{"formula": "chalcopyrite BCuS₂", "case": "Mo_{Cu}, substitution level 1/10", "xc": "GAM", "remark": "doubtful: it includes the strain energy of another functional's geometry", "substitutional energy [eV]": 3.97}
{"formula": "orthorhombic AgAu₂GeSr(010) surface", "sg": "Imm2, orthorhombic", "case": "thickness t = 9.0 Å", "xc": "r2SCAN+D3(BJ)-ATM", "N(E) within ~0.2 eV of EF [states/eV per atom]": 0.404}
{"formula": "monoclinic Cl₄KOOs", "sg": "C2/m, monoclinic", "case": "freestanding sheet, 1 monolayer", "xc": "r2SCAN+D3(BJ)", "remark": "doubtful", "magnetization M [μ_B/atom]": 0.07}
{"formula": "triclinic AsGa₂In₅Sb₆", "sg": "P1, triclinic", "case": "neutral In_{Ga} (next to 2 As and 2 Sb), supercell size: 28 atoms, reference: pure elements", "xc": "r2SCAN+D3(BJ)-ATM+SOC", "remark": "doubtful: it includes the strain energy of another functional's geometry", "formation enthalpy [eV]": -0.23}
{"formula": "triclinic Ag₄Hg₂S₇SeSn₂", "sg": "P1, triclinic", "xc": "PBEsol", "atomic volume [A^3/atom]": 24.3}
{"formula": "Pb5SSe3Te", "sg": "Cm", "case": "neutral Pb-on-Se antisite (site 1 of 3), 30-atom cell", "xc": "r2SCAN+rVV10", "calculated gap between the highest occupied and lowest unoccupied levels [eV]": 0.000}
{"formula": "trigonal CNSc₃Sn", "sg": "P3̄m1, trigonal", "case": "neutral Sc_{Sn}, supercell of 36 atoms", "xc": "r2SCAN+SOC", "remark": "doubtful: the average over energy may be far from the value at the Fermi level itself, and can even change the other way", "N(E) within ~0.4 eV of EF [states/eV per atom]": 0.389}
{"formula": "Ta4GaAlC2", "sg": "P-6m2", "case": "(11-20) surface, 6.2 Å film", "xc": "HSE06", "N(E) within ~0.2 eV of EF [states/eV per atom]": 0.389}
{"formula": "orthorhombic AgPt(010) surface", "sg": "Pmmn, orthorhombic", "case": "thickness t = 7.1 Å", "xc": "PBEsol", "N(E) within ~0.2 eV of EF [states/eV per atom]": 0.621}
{"formula": "tetragonal Ca₃SrZn₂(110) surface", "sg": "P4mm, tetragonal", "case": "thickness t = 5.3 Å", "xc": "optPBE-vdW", "remark": "doubtful: it includes the strain energy of another functional's geometry", "surface energy [J/m2]": 0.57}
{"formula": "monoclinic IrMgO₄(001) surface", "sg": "P2₁/c, monoclinic", "case": "thickness t = 7.5 Å", "xc": "LDA", "vacuum work function [eV]": 5.76}
{"formula": "monoclinic Nb₂S₈SnTi", "sg": "Cm, monoclinic", "xc": "rVV10", "formation enthalpy [eV per atom]": -1.03}
{"formula": "rhombohedral Ba₂LaO₆Ta", "sg": "R3̄, rhombohedral", "case": "Cr_{Ta}, substitution level 1/4", "xc": "HSE06", "remark": "doubtful", "calculated largest gap near EF [eV]": 1.991}
{"formula": "Zr5Al", "sg": "P-62m", "xc": "PET-OMAD-S (machine-learned potential)", "G_VRH [GPa]": 45.33, "Young's modulus (Voigt–Reuss–Hill average) [GPa]": 117.4, "elastic tensor component C11 [GPa]": 153.2, "elastic tensor component C12 [GPa]": 59.32, "elastic tensor component C13 [GPa]": 67.00, "elastic tensor component C33 [GPa]": 166.0}
{"formula": "monoclinic C₇GeSi₆Sn₂", "sg": "Cm, monoclinic", "xc": "MS-PBEl", "N(E) within ~0.4 eV of EF [states/eV per atom]": 0.065}
{"formula": "HfCoIn5", "sg": "P4/mmm", "case": "neutral Co vacancy, 28-atom cell, from the pure elements", "xc": "r2SCAN", "formation enthalpy [eV]": 0.00}